First-principles data

According to MVS, BiCrNi6 (P4/mmm) has a magnetization M of 0.40 Bohr magnetons per atom.
At the PBEsol level, BaGeMg4Si2 (P4/mmm) shows a bulk modulus B of 54 GPa.
According to HSE06+D3(BJ), C22H12N2O2S (P-1) (at 2 GPa) has a calculated band gap of 1.40 eV.
At the HSE06 level, C3SiTaV (P3m1) (uniaxial [1-100] strain of -1%) shows a DOS within ~0.2 eV of EF of 0.320 states/eV per atom.